With GGA-PBEsol, we obtain for the band of the Ge-H stretch of GeH bonded to three Si (one mode per cell) at the reacting site before the step BH3(g) + H* → BH2* + H2(g) (at a surface Ge atom next to Si) on H-covered Si(001)-2×1 (2.4 nm² cell) (remark: not checked against measurements; rough, from few k-points) an infrared intensity (per cell, summed over both in-plane directions) of 37 km/mol.